DFT results

compound & case & theory & remark & polarization switching barrier [meV per formula unit] \\
\hline
wurtzite-type GaN with beryllium substituted on 8.33% and titanium on 8.33% of the cation sites & fully relaxed, one Ga$_{40}$Be$_4$Ti$_4$N$_{48}$ SQS, uniform switching through the layered hexagonal (P6_3/mmc) structure & HSE06 on r²SCAN+rVV10 geometries & not checked against measurements & 373.7 \\